DFT (PBEsol) gives ordered In1.5Ga0.5O3 (R32, No. 155) an electron effective mass of 0.16 m0. DFT (PBEsol) predicts that Pb3ZrTi2O9 (Cmmm, No. 65) (at 5 GPa) has an electron effective mass of 0.66 m0. PBE+D3(BJ) gives ordered WSe1.25Te0.75 (Cm, No. 8) (remark: doubtful) an electron effective mass of 0.44 m0. revTPSS gives lithium bismuthate (LiBiO3) (R-3c, No. 167) (at 5 GPa) an electron effective mass of 0.50 m0. DFT (r2SCAN) predicts that Na2PtC2 (P-3m1, No. 164) has an electron effective mass of 0.16 m0. DFT (PBEsol) predicts that KScZr2O6 (Amm2, No. 38) has an electron effective mass of 1.47 m0. AM05 predicts that mercury indium sulfide (HgIn2S4) (I-4, No. 82) has an electron effective mass of 0.17 m0. PBE+D3(BJ) gives Sb2ClBr5 (Amm2) (remark: doubtful) an electron effective mass of 1.42 m0. DFT (PBE) gives alpha-silicon nitride (P31c, No. 159) (+1.2% uniaxial strain along [0001]) (remark: doubtful) an electron effective mass of 0.58 m0. In the lab, Si3N4 (amorphous) shows an electron mass of 0.5 m_e (film, approximate value). GLLB-SC predicts that Li3Te4TaO12 (P1) (-0.75% biaxial strain in the (001) plane) has an electron effective mass of 1.29 m0. DFT (PBEsol) gives Ca4GeN4 (P2_1/c, No. 14) (+3% biaxial strain in the (010) plane) an electron effective mass of 0.32 m0. DFT (PBEsol) predicts that K6AuCuO2 (P-6m2) (remark: doubtful) has an electron effective mass of 0.76 m0.